rock-salt ScSe (space group Fm-3m) (spin-orbit: if heavy) was studied in phonons alone in r²SCAN, at 300 K, where its phonon-limited electrical resistivity at room temperature equals 55.80 micro-ohm cm and its electron λ<sub>mfp</sub> (300 K, r2SCAN, any SOC correction applied) equals 1.8 nm.
Within DFT-r2SCAN, tetragonal NbFe<sub>4</sub>Al<sub>8</sub> (space group I4/mmm) is found to have a shear modulus of 90 GPa and a modulus of elasticity of 221 GPa.
Within DFT-r2SCAN, tetragonal Cs<sub>4</sub>BaI<sub>5</sub> (space group I4/m) is found to have a volume per atom of 54.9 Å^3/atom.
Within r²SCAN+rVV10, with independent particles, Ba8Rh2H (space group C2/m) is found to have a 248 nm k value of the film of 1.10 and a thin-film refractive index (n) at λ = 248 nm of 0.87.
tetragonal MnNi<sub>2</sub>In<sub>4</sub>(112) (space group P4/mmm) was studied in DFT-r2SCAN, where its surface energy equals 0.98 J m⁻².
Within Boltzmann equation in r²SCAN, monoclinic NiTeO<sub>4</sub> (space group P2<sub>1</sub>/c) (remark: without scattering by spins) is found to have a highest-to-lowest directional ratio of lattice thermal conductivity κ<sub>l</sub> at room temperature obtained by solving the BTE with r2SCAN force constants of 1.62, a smallest eigenvalue of the κ<sub>L</sub> tensor at room temperature (r2SCAN-BTE) of 15.61 W m⁻¹ K⁻¹ and an average lattice thermal conductivity at room temperature (r2SCAN) of 19.04 W m⁻¹ K⁻¹.
Measurements on BN (phase not stated) find a density of 2.18 g/cm³ (polycrystal, pyrolytic BN, zero porosity) and a cohesive energy of 6.68 eV per atom (tetrahedrally bonded form). Within r²SCAN+rVV10, BN (space group Fmm2) is found to have a mass density of 2.31 g cm⁻³, a ΔE vs. competing phases of -1227 meV per atom and a cohesive energy per atom of 6.96 eV/atom.
monoclinic HgAu<sub>2</sub>SnTeS<sub>3</sub> (space group Cm) was studied in DFT-HSE06, where its computed minimum direct band gap equals 0.71 eV.
tetragonal SrThV<sub>2</sub>O<sub>8</sub> (space group I-4m2) was studied in DFT-HSE06, where its net magnetization equals 0.00 μB per atom.
Experimentally, CuWO4 (P-1) has a bulk modulus of 139 GPa. Within r²SCAN+U, triclinic CuWO<sub>4</sub> is found to have a bulk elastic modulus of 125 GPa.
Within DFT-HSE06, CaFe2O4-type MgAl<sub>2</sub>O<sub>4</sub> is found to have a computed minimum direct band gap of 7.18 eV.
monoclinic TaTe<sub>2</sub> (space group C2/m) was studied in r²SCAN+rVV10, where its degree of current spin polarization (negative when minority-spin dominated) equals 0.00 %, its root mean square Fermi velocity equals 3.97 10⁵ m/s, its lowest plasma frequency ω<sub>p</sub> along any direction equals 1.40 eV, its ρ<sub>0λ</sub> equals 39.7 10⁻¹⁶ Ω m², its resistivity times electron mean free path along the axis where the product is smallest equals 19.3 10⁻¹⁶ Ω m² and its ρλ along the worst axis equals 88.5 10⁻¹⁶ Ω m².